crystal & space group & case & functional & remark & surface energy [J/m^2] \\
\hline
MgSO3(10-10) surface & #148 & - & DFT-r2SCAN & - & 0.4 \\
Na3Sr2TaO6 & C2/m & (10-1) surface & DFT-r2SCAN & - & 0.7 \\
luzonite-type InGa3As4(210) surface & - & - & DFT-r2SCAN & - & 0.9 \\
InAlCl4 & P21/c & (100) surface & DFT-r2SCAN & perhaps lowered by a distortion & 0.1 \\
double perovskite La2MgMnO6(112) surface & - & - & r2SCAN+U & - & 1.4 \\
spinel CdAl2S4 & Fd-3m & (311) surface, another cut & r2SCAN+rVV10 & perhaps lowered by a distortion & 0.8 \\
Y2ZnAl3(102) surface & #69 & - & DFT-r2SCAN & - & 1.2 \\
ScNb2Os4Al & P4/mmm & (113) surface & DFT-r2SCAN & - & 3.1 \\